Calculated properties

Q: What does HSE06 on r²SCAN geometries give for an O atom (bonded to 1 In, 1 Ga and 1 Zn; 2.54 Å from the defect) at interstitial H (charge -1; as a hydroxyl; nearest metals Zn at 2.3 Å, Ga at 2.3 Å, In at 2.6 Å, In at 2.8 Å and In at 2.8 Å) in underdense amorphous InGaZnO4 of density 4.75 g/cm³ (remark: such values missed their lab check; a learned potential made the glass; it may ionize in a larger cell; metals trap two of the electrons, and in HSE06 such forms are almost never as stable as charge +1; includes a lasting rearrangement of the glass)?
A: The quadrupole coupling C_Q of ¹⁷O is 5.24 MHz.